Calculated properties

a free-standing (111) film of 5 cation layers cut from monoclinic (P21/c) HfO2 (in-plane lattice relaxed, with areas as cut, bare) was studied in one-shot HSE06 on r2SCAN+rVV10 orbitals and geometries (remark: this method missed its lab check; the k-mesh can miss a band edge), where its ionization energy from the bulk VBM averaged over both surfaces equals 8.08 eV.

A pair made of a substitutional Li impurity at the Ga site and a missing N atom in gallium nitride (spin-polarized, total moment 0 μB at charge state +1 and 1 μB at charge state 0) was studied in DFT (r2SCAN) (remark: one charge is never the lowest (negative U); such values missed their lab check), where its photoluminescence linewidth at 0 K for recombination of a conduction-band electron with the defect in charge state +1 equals 0.41 eV.

Within rev-vdW-DF2//r2SCAN+rVV10, MoO2Cl2 adsorbed on a full inhibitor layer of bis(dimethylamino)dimethylsilane (bound by SiMe2(NMe2)2 → SiC6H17N2* + ½ H2; 1.2 per nm²), less one molecule per cell, on bare Pt(111) (1.67 nm² cell) (remark: not checked against measurements) is found to have an adsorption energy for molecular (undissociated) adsorption, negative if favorable of -1.09 eV.

rutile-type TiO2 with 1 Sn substituted for Ti per 8 formula units ((001) film, +2% biaxial strain, space group P-1, ideal rutile axes with a ≤ b) was studied in DFT (LDA) (remark: the same calculation in r2SCAN+rVV10 missed its lab check; functionals disagree on whether it's polar; r2SCAN+rVV10 missed a lab check of how strain shifts anatase's soft mode; undoped rutile TiO2 comes out much too soft), where its frequency of the soft mode polarized along a equals 21 cm^-1, its soft-mode frequency along the b axis equals 21 cm^-1, its wavenumber of the soft transverse optical phonon polarised along c equals 21 cm^-1, its soft-mode fraction of the ionic dielectric constant along a equals 0.74, its ratio of the soft-mode dielectric strength to the ionic permittivity along b equals 0.83 and its relative contribution of the soft mode to the lattice dielectric constant along c equals 0.20.

Within B2GP-PLYP-D3(BJ)//ωB97X-D3(BJ), the gas-phase dissociative ionization e⁻ + B(OMe) → B + OCH3⁺ (rearranged) + 2 e⁻ (remark: not checked against measurements) is found to have a thermochemical reaction threshold ΔE(0 K) of 13.39 eV.

Within DD-PBE0 on HSE06 geometries, F on O's site in rutile TiO2 [P42/mnm] (charge 0, spin 1/2, about Cs symmetry, nucleus: O with 3 Ti at 1.90 to 2.04 Å, 2.04 Å from the atom with the most spin) (remark: the sign means little, as η is near 1) is found to have a ¹⁷O quadrupole coupling constant of 1.33 MHz.

Within DFT-PBEsol, a 5-atom Sb cluster on bare TiN(111), ending in Ti (unreacted with the surface) (remark: the same calculation in r2SCAN+rVV10 missed its lab check; includes a change of the slab's own moment; a larger cell may hold a lower, longer shape; the slab's magnetism may be an artefact; the heaped form may be barely stable, or a saddle) is found to have an energy of the heaped or upright form less the flat-lying form of 5.00 eV.

Si-terminated fluorite NiSi2(111) under a thin melt-quenched Al2O3 layer (50 atoms/nm² layer, mean of 2 samples, as-cut d12 = 0.78 Å from top layer to next (Ni) layer, surface cell 151 Å²) was studied in DFT (r2SCAN) (remark: a learned potential made the layer), where its average Ni-Al bonding distance, added atoms to substrate atoms equals 2.54 Å, its average Si-Al bonding distance, added atoms to substrate atoms equals 2.59 Å and its average Si-O bonding distance, added atoms to substrate atoms equals 1.71 Å.

Within PBE0-D3(BJ), the gas-phase reaction Si(nPr)Cl3 + H2O → Si(nPr)Cl2(OH) + HCl is found to have an enthalpy of reaction at 298 K of -10.0 kJ/mol and a reaction entropy at a temperature of 298 K and a pressure of 1 bar of -4 J/(mol K).

HfCl4 adsorbed on a full inhibitor layer of diethyl sulfide (bound by Et2S → C2H5S* + C2H5*; 2.7 per nm²) on clean tungsten (110) surface (supercell area 1.48 nm², p_gas = 10 Pa) was studied in transition-state theory on rev-vdW-DF2//r2SCAN+rVV10 (remark: not checked against measurements; with estimated vibrations), where its log10 θeq of the intact molecule at 250 °C, neglecting reactions equals -9.2.

Within PBE0-D3(BJ), gaseous TeMe(OSiMe3) is found to have a Te-C bond length (central atom to ligand) of 2.125 Å, a Te-O bond length (central atom to ligand) of 1.957 Å, a q(Te) of the central atom, IAO of 0.59 e and a net Bader charge on the Te center of 0.79 e.

Within binary-encounter-Bethe (BEB) theory on Hartree-Fock orbitals with an ωB97M-V threshold, gaseous RuF(CO) (name: carbonylfluororuthenium) (remark: not checked against measurements; its ionization threshold is unsure; Hartree-Fock's electronic state may differ from DFT's) is found to have a total electron impact ionisation cross-section at 70 eV of 8.29 Å², a total electron impact ionisation cross-section at 100 eV of 8.53 Å², a total electron impact ionisation cross-section at 200 eV of 7.43 Å², a total electron impact ionisation cross-section at 500 eV of 4.72 Å² and a total electron impact ionisation cross-section at 1000 eV of 2.96 Å².

Within RPBE-D3//r2SCAN+rVV10, ZrCl4 on a-SiO2 with 2.1 OSiMe3 and 2.1 OH per nm² (molecularly adsorbed at 0.69 per nm²) (remark: not checked against measurements; distant slab atoms move, so it may depend on the cell's size; one small patch, and a learned potential made the glass; the surface is metastable, as it has a lower form) is found to have an energy of adsorption, negative when adsorption is favorable of -0.96 eV.

Interstitial Mg in zinc-blende InP [F-43m] (charge +2) was studied in hybrid DFT (HSE06), where its Mg–P distance to the 4 nearest P neighbors equals 2.54 Å, its force constant k of the Mg–P stretch (4 nearest P atoms) equals 3.1 eV/Å², its Mg–In distance to the 6 nearest In neighbors equals 3.11 Å and its force constant k of the Mg–In stretch (6 nearest In atoms) equals 1.9 eV/Å².

an O vacancy in amorphous In-Ga-Zn oxide (In:Ga:Zn = 3:1:1) (mean over sites) was studied in DD-PBE0 + transition-state theory with r2SCAN prefactors (remark: a learned potential made the glass; not checked against measurements; only 15 of 32 sites gave a value; in r2SCAN it would probably ionise first at most sites; a larger cell would probably lower r2SCAN's barrier at most sites), where its log10 k_hop(100 °C) in s⁻¹, minimum-Em vacancy jump, vacancy charge 0 equals -9.9, its log10 k_hop(250 °C) in s⁻¹, minimum-Em vacancy jump, vacancy charge 0 equals -3.1 and its log10 k_hop(400 °C) in s⁻¹, minimum-Em vacancy jump, vacancy charge 0 equals 0.6.

Within DFT (r2SCAN), an O atom (bonded to 2 Ga; to 1 In and 2 Ga without the defect; 2.39 Å from the defect) at an O vacancy holding one H (charge +1; as H on metal; the missing O was bonded to 1 In and 2 Ga; nearest metals Ga at 2.1 Å, In at 2.3 Å, Ga at 2.7 Å, Ga at 3.3 Å and In at 3.5 Å) in amorphous In-Ga oxide (In:Ga = 3:1) (remark: such values missed their lab check; a learned potential made the glass) is found to have a ¹⁷O QCC (C_Q) of -4.52 MHz and an EFG asymmetry parameter η of 0.75.

An O atom (bonded to 1 In and 2 Ga; 2.86 Å from the defect) at interstitial H (charge -1; as H on metal; nearest metals Zn at 1.7 Å, Ga at 1.7 Å, Ga at 3.1 Å, In at 3.4 Å and In at 3.4 Å) in glassy InGaZnO4 was studied in DFT (r2SCAN) (remark: not checked against measurements; a learned potential made the glass; usually not the lowest form at this charge; includes a lasting rearrangement of the glass; without the cell's charged background, about 0.2 eV higher per unit of positive charge; with the core hole its sign may differ), where its initial-state O 1s core-level binding energy shift relative to the O average in the defect-free film equals -0.08 eV and its ΔEB(O 1s, initial state) with respect to the same site in the defect-free cell equals -0.28 eV.

Within ωB97M-V//ωB97X-D3(BJ), gaseous Si(nBu)F2 (name: butyldifluorosilicon) (remark: not checked against measurements) is found to have a vertical IP of 8.33 eV, an adiabatic ionization energy of 6.84 eV, a vertical electron affinity (VEA) of 1.00 eV and an anion vertical detachment energy of 2.27 eV.

the aqueous equilibrium [Cu(H2O)6]²⁺ + C3H6NO2⁻ ⇌ [Cu(C3H6NO2)(H2O)4]⁺ + 2 H2O (ligand, in any protonation state: β-alaninate) was studied in r2SCAN-D4/SMD//B3LYP-D4 with no outer waters (remark: the same calculation in ωB97M-V/SMD missed its lab check; the method's mean absolute error on like measurements is 8.8 log units), where its base-10 logarithm of the binding constant K at 25 °C equals 20.7.

Within r2SCAN on r2SCAN+rVV10 geometries, the reaction Si-N + H2S → Si-SH + H-N of one molecule with one Si-N bond in hydrogenated a-SiCN containing 39 atom % H (Si36N22C28H54 supercell) (one scissile bond of 1.77 Å, selected for a low-energy TS, Si under attack linked to 2 N and 2 C, leaving-group N linked to 1 H and 2 Si at 116° and 118° to the scissile bond) (remark: barely checked against measurements; the glass is a bond-switching model; probably about 0.2 eV too low, to judge by coupled cluster on molecules; the highest of 2 saddles; the attacked bond doesn't fully break; a higher saddle may lie on the way) is found to have a transition-state energy relative to the gas-phase molecule and pristine glass of 0.44 eV and an E_act with respect to the molecule's most favorable state next to the bond of 0.60 eV.

the gas-phase ion-pair formation e⁻ + allyl → CH2CHCH⁺ (rearranged) + H⁻ + e⁻ (parent molecule: allyl radical) was studied in r2SCAN-D4//ωB97X-D3(BJ) (remark: not checked against measurements), where its thermochemical reaction threshold ΔE(0 K) equals 11.19 eV.

Within rev-vdW-DF2, orthorhombic Nb2P [Pmma] (remark: not checked against measurements) is found to have a formation energy per atom (from solid Nb and black phosphorus) of -0.9 eV/atom.

Within r2SCAN+rVV10, orthorhombic Pca2₁ ZrO2 (on a (001) polar-phase template at +1% epitaxial strain, each phase in its own minimum-energy orientation) is found to have a mean Zr charge state from Bader partitioning, positive for electron loss of 2.69 e and a mean O charge state from Bader partitioning, positive for electron loss of -1.35 e.

Within DD-PBE0, a substitutional chlorine impurity (Cl_O) in amorphous In-Ga-Zn-O of composition In:Ga:Zn = 2:1:2 (average over sites, Fermi energy at the conduction band bottom, with respect to ½Cl2 and ½O2) (remark: a learned potential made the glass; not checked against measurements) is found to have a defect formation energy E^f[X^q] for q = +1 of 2.32 eV.

polar orthorhombic (Pca21) HfO2 with Ta on 3.12% of the cation sites and N on 1.56% of the anion sites (stress-free, one quasi-random Hf31TaO63N cell) was studied in r2SCAN+rVV10 (remark: not checked against measurements), where its cell length a equals 5.230 Å, its b-axis length equals 5.013 Å and its cell length c equals 5.043 Å.

gaseous MoI4 was studied in ωB97X-D3(BJ), where its magnitude of the dipole moment equals 0.00 D.

R3m InGaZnO4 with 25% of the In atoms replaced by Ti (3.1×10²¹ cm⁻³) (crystal with separate Ga and Zn layers, neutral dopants in a periodic supercell, undoped r2SCAN lattice parameters, without SOC) was studied in LAK on r2SCAN geometries (remark: not checked against measurements; dopant states pin the Fermi level, so the carrier count is an estimate), where its Fermi level relative to the conduction band minimum in the rigid-band model of the undoped host with the same number of electrons equals 0.650 eV and its rigid-band density of states at the Fermi level of the undoped host at the same electron concentration equals 1e+21 per eV per cm³.

SiBr2(CH3)2 on Mo(110) was studied in detailed balance with unit sticking on optB88-vdW//rev-vdW-DF2 (remark: the same calculation in rev-vdW-DF2 missed its lab check on binding energies), where its log10 of the desorption rate constant in s⁻¹ at 200 °C equals 6.4, its log10 of the desorption rate constant in s⁻¹ at 300 °C equals 8.1 and its log10 of the desorption rate constant in s⁻¹ at 400 °C equals 9.3.

OH⁻-mediated Si–N bond breaking in the Si(OH)3-NH2 cluster model of silicon nitride in water (plus 3 explicit H2O, etchant conc. 1 M, proceeding associatively) was studied in DLPNO-CCSD(T)/CBS//B3LYP-D4 plus ωB97M-V/SMD solvation (remark: this method missed its lab check; the change with temperature is unreliable; ωB97M-V's Si-N barriers are far below those from measured etch rates), where its log₁₀(k_TST/s⁻¹) per bond (80 °C, [etchant] = 1 M) equals 4.7.

atomic Br adsorbed on N-terminated ε-TaN(10-11) was studied in rev-vdW-DF2 (remark: this method missed its lab check on binding energies), where its adsorption free energy in the harmonic approximation at 200 °C and 10 Pa equals -3.31 eV, its adsorption free energy in the harmonic approximation at 300 °C and 10 Pa equals -3.10 eV and its adsorption free energy in the harmonic approximation at 400 °C and 10 Pa equals -2.90 eV.

Within HSE06 at r2SCAN's lattice, a pair made of a substitutional F impurity at the C site and a missing Si atom in 4H-silicon carbide [P63mc] (4H polytype, charge -3, C1 symmetry, atom: the defect's F, with 1 Si as neighbours) is found to have a highest single-atom vibrational wavenumber with all other atoms frozen of 637 cm^-1.

Within rev-vdW-DF2//PBE0-D3(BJ), the gas-phase reaction RuCl3 → RuCl2 + Cl (remark: not checked against measurements; spin-orbit coupling is treated only roughly) is found to have an enthalpy of reaction at 298 K of 298.8 kJ/mol.